Simulation summary

* WMo<sub>2</sub>VTe<sub>8</sub> (P-6m2): DFT-LDA (remark: doubtful: the moment doesn't fit the electron count, so bands are partly filled on this k-mesh) maximum atom-resolved spin moment 0.772 μB
* ordered Hf<sub>0.75</sub>Zr<sub>0.25</sub>Se<sub>1.75</sub>Te<sub>0.25</sub> (P3m1), neutral Hf vacancy (site 2 of 3), 36-atom cell: mBEEF N(E) within ~0.4 eV of E<sub>F</sub> 0.306 states/eV per atom
* RhCo<sub>3</sub> (P6<sub>3</sub>/mmc): r2SCAN meta-GGA N(E) within ~0.2 eV of E<sub>F</sub> 0.754 states/eV per atom, spin polarisation of the electronic states near the Fermi level -61.04 %, Hill shear modulus 87.61 GPa, Young's modulus (Voigt–Reuss–Hill average) 233.3 GPa, elastic tensor component C<sub>11</sub> 343.1 GPa, elastic tensor component C<sub>12</sub> 195.7 GPa
* ordered In<sub>0.75</sub>Ga<sub>0.25</sub>P<sub>0.75</sub>As<sub>0.25</sub> (Amm2), neutral P vacancy (next to 4 In), 32-atom cell, from the pure elements: r2SCAN+D3(BJ) E<sub>f</sub> 2.59 eV